DFT results

| formula | symmetry | case | method | remark | result |
|---|---|---|---|---|---|
| calcium-doped Hf₀.₅Zr₀.₅O₂ in the polar Pca2_1 phase, Ca on 3.12% of cation sites with compensating V_O on 1.56% of O sites | - | film orientation (111), biaxial strain -3%, one Zr₁₆Hf₁₅CaO₆₃ SQS, switching path: uniform, via tetragonal | DFT-LDA | the same calculation in r2SCAN+rVV10 missed its lab check; real films switch at far lower fields | intrinsic coercive field from the path's steepest slope (forward) 9.3 MV/cm; intrinsic coercive field from the path's steepest slope (backward) 6.4 MV/cm |
| gas-phase reaction ZrBr3 → ZrBr2 + Br | - | - | ωB97M-V//PBE0-D3(BJ) | not checked against measurements; a ground state's spin is unsure | bond dissociation enthalpy at 298 K 433.0 kJ/mol; Gibbs energy of reaction at 298 K and 1 bar 392 kJ/mol; Gibbs energy of reaction at 500 K and 1 bar 363 kJ/mol; Gibbs energy of reaction at 700 K and 1 bar 334 kJ/mol |
| Cu | Fm-3m | 1/2⟨110⟩ edge dislocation, Burgers vector 1/2⟨110⟩, line along ⟨112⟩, glide plane (111), dipole array with cores 22 Å apart | DFT (PBEsol) | not checked against measurements; includes a splitting whose width the cell sets | core energy (core radius b) 0.067 eV/Å |
| [GeF₆]²⁻ in aqueous solution | - | six-coordinate octahedral, total spin 0 | B3LYP-D4/C-PCM with no outer waters | - | highest harmonic wavenumber 572 cm-1 |